Calculated properties

RhNiAgIn$_{3}$ [Amm2, no. 38] (under biaxial strain of -2% in the (001) plane) was studied in DFT (PBEsol) (remark: doubtful), where its strain energy E$_{s}$ equals 8.903 meV per atom.

Ba$_{6}$SiGeO$_{2}$ [I$\bar{4}$2m, no. 121] (-1.5% axial strain in the [110] direction) was studied in r2SCAN meta-GGA, where its strain energy E$_{s}$ equals 1.537 meV per atom and its stress along the uniaxial loading direction (positive for tension) equals -0.930 GPa.

RaPtCl6 [R-3m] (-0.75% biaxial strain in the (0001) plane) was studied in PET-MAD-S 1.6 (machine-learned potential), where its strain energy E$_{s}$ equals 0.300 meV per atom and its direction-averaged in-plane stress σ$_{ip}$ (positive for tension) equals -0.237 GPa.

In$_{7}$GaTe$_{3}$Se$_{5}$ [P3m1, no. 156] (+3% (0001) biaxial strain, out-of-plane dimension fixed) was studied in MACE-MPA-0+D3(BJ) (machine-learned potential), where its strain energy E$_{s}$ equals 12.21 meV per atom and its direction-averaged in-plane stress σ$_{ip}$ (positive for tension) equals 1.944 GPa.

Within r2SCAN+D3(BJ), In$_{6}$TeSe$_{2}$S$_{3}$ [P3m1, no. 156] (-1% axial strain in the [11$\bar{2}$0] direction) is found to have a strain energy E$_{s}$ of 0.597 meV per atom and a stress along the uniaxial loading direction (positive for tension) of -0.644 GPa.

Ta$_{5}$Pd$_{2}$ [I4/mmm, no. 139] (under uniaxial strain of +3.6% in the [100] direction, other dimensions fixed) was studied in r2SCAN meta-GGA (remark: doubtful), where its strain energy E$_{s}$ equals 19.15 meV per atom.

Within PET-OMAD-S+D3(BJ) (machine-learned potential), AlAsSiS [P3m1, no. 156] (+1% (0001) biaxial strain, out-of-plane dimension fixed) (remark: doubtful: it relaxed to a cell whose proportions differ from the given one's by over 8%) is found to have a strain energy E$_{s}$ of 1.920 meV per atom and a direction-averaged in-plane stress σ$_{ip}$ (positive for tension) of 1.496 GPa.

Pb2SnS3 [Pmmn] (-0.5% biaxial strain in the (001) plane) was studied in r2SCAN meta-GGA, where its strain energy E$_{s}$ equals 0.619 meV per atom and its direction-averaged in-plane stress σ$_{ip}$ (positive for tension) equals -0.686 GPa.

Cd$_{4}$Zn$_{2}$S$_{3}$Te$_{3}$ [Cm, no. 8] (under biaxial strain of +0.5% in the (001) plane) was studied in PET-OMat-S (machine-learned potential), where its strain energy E$_{s}$ equals 0.391 meV per atom and its direction-averaged in-plane stress σ$_{ip}$ (positive for tension) equals 0.437 GPa.

Within GFN1-xTB (tight binding), ZrPt$_{7}$ [Fm$\bar{3}$m, no. 225] (under uniaxial strain of +3% in the [111] direction, other dimensions fixed) is found to have a strain energy E$_{s}$ of 8.586 meV per atom and a stress along the uniaxial loading direction (positive for tension) of 4.559 GPa.

InGa$_{4}$P$_{2}$As$_{3}$ [Imm2, no. 44] (under biaxial strain of -1.5% in the (001) plane) was studied in GFN1-xTB (tight binding), where its strain energy E$_{s}$ equals 3.090 meV per atom and its direction-averaged in-plane stress σ$_{ip}$ (positive for tension) equals -1.421 GPa.

stannite Cu2CdSnSe4 [I-42m] (-2% uniaxial strain along [100]) was studied in vdW-DF, where its strain energy E$_{s}$ equals 0.871 meV per atom and its stress along the uniaxial loading direction (positive for tension) equals -0.503 GPa.

Hg$_{4}$Se$_{3}$Te [R3m, no. 160] (under biaxial strain of +1% in the (0001) plane) was studied in CHGNet 0.3.0 (machine-learned potential), where its strain energy E$_{s}$ equals 0.126 meV per atom and its direction-averaged in-plane stress σ$_{ip}$ (positive for tension) equals 0.108 GPa.

wolframite-type InVO$_{4}$ (+2.4% (001) biaxial strain, out-of-plane dimension fixed) was studied in PET-OMAD-S (machine-learned potential), where its strain energy E$_{s}$ equals 13.71 meV per atom and its direction-averaged in-plane stress σ$_{ip}$ (positive for tension) equals 7.795 GPa.

Within r2SCAN meta-GGA, TiMnCrO6 [P312] (+1.2% shear strain between [0001] and [1-100]) (remark: not the ground state; doubtful: the cells may differ in a second way, such as a distortion that only some of them made, so their differences needn't come from the stated change) is found to have a strain energy E$_{s}$ of -3.193 meV per atom and a shearing stress of 0.260 GPa.

Within r2SCAN meta-GGA, Hg$_{2}$Ge$_{2}$PAs$_{3}$ [C2, no. 5] (under biaxial strain of +0.5% in the (001) plane) is found to have a strain energy E$_{s}$ of 0.407 meV per atom and a direction-averaged in-plane stress σ$_{ip}$ (positive for tension) of 0.617 GPa.

Within DFT-LDA, CuAl2-type AgIn$_{2}$ (+1.5% axial strain in the [001] direction) (remark: doubtful: the k-mesh, or the interpolation on it, may be too coarse) is found to have a strain energy E$_{s}$ of 0.736 meV per atom and a stress along the uniaxial loading direction (positive for tension) of 1.049 GPa.

HgZnSeTe [Pmn2$_{1}$, no. 31] (-0.5% axial strain in the [100] direction) was studied in PET-OMAD-S (machine-learned potential), where its strain energy E$_{s}$ equals 0.098 meV per atom and its stress along the uniaxial loading direction (positive for tension) equals -0.225 GPa.

Within PET-OMAD-S (machine-learned potential), Y$_{3}$ScO$_{6}$ [R$\bar{3}$, no. 148] (under biaxial strain of +2.25% in the (10$\bar{1}$0) plane) is found to have a strain energy E$_{s}$ of 11.01 meV per atom and a direction-averaged in-plane stress σ$_{ip}$ (positive for tension) of 5.557 GPa.

Within MACE-MPA-0 (machine-learned potential), AcCd$_{2}$BiO$_{6}$ [R3, no. 146] (under biaxial strain of -3.6% in the (0001) plane) is found to have a strain energy E$_{s}$ of 25.10 meV per atom and a direction-averaged in-plane stress σ$_{ip}$ (positive for tension) of -7.150 GPa.

Within PET-OMat-S (machine-learned potential), UCo$_{2}$Ni$_{2}$Sn [Imm2, no. 44] (under biaxial strain of +2.4% in the (100) plane) is found to have a strain energy E$_{s}$ of 11.15 meV per atom and a direction-averaged in-plane stress σ$_{ip}$ (positive for tension) of 5.139 GPa.

Within r2SCAN meta-GGA, Y$_{2}$C$_{3}$N$_{6}$ [R$\bar{3}$c, no. 167] (under biaxial strain of +2.4% in the (0001) plane) is found to have a strain energy E$_{s}$ of 5.042 meV per atom and a direction-averaged in-plane stress σ$_{ip}$ (positive for tension) of 2.241 GPa.

Fe$_{4}$Co$_{2}$PdNi [P4mm, no. 99] (+1% axial strain in the [110] direction) was studied in MACE-MPA-0 (machine-learned potential) (remark: doubtful: it relaxed to a cell whose proportions differ from the given one's by over 8%), where its strain energy E$_{s}$ equals 0.392 meV per atom and its stress along the uniaxial loading direction (positive for tension) equals 1.054 GPa.

Within MACE-MPA-0 (machine-learned potential), Rb$_{2}$SiSb$_{2}$ [Ibam, no. 72] (under biaxial strain of +1% in the (010) plane) is found to have a strain energy E$_{s}$ of 0.944 meV per atom and a direction-averaged in-plane stress σ$_{ip}$ (positive for tension) of 0.374 GPa.